Computed values

* B3 aluminium arsenide, complex of H at an interstitial site and an As vacancy defect, charge -1, Cs symmetry: PBEsol at r²SCAN's lattice bond length H-Al (the shortest at the defect, 64-site cell, one k-point) 1.656 Å